First-principles data

1. a-InGaZnO₄ (cooling rate 270 K/ps), O atom (bonded to 1 In, 1 Ga and 2 Zn; 3.35 Å from the defect) at interstitial H (charge -1; as a hydroxyl; nearest metals Ga at 2.2 Å, In at 2.6 Å, In at 2.6 Å, Zn at 2.9 Å and In at 3.4 Å): DFT (r2SCAN) (remark: such values missed their lab check; a learned potential made the glass; it may ionize in a larger cell; metals trap two of the electrons, and in HSE06 such forms are almost never as stable as charge +1) C_Q (e²qQ/h) of ¹⁷O -2.38 MHz, η (EFG) 0.88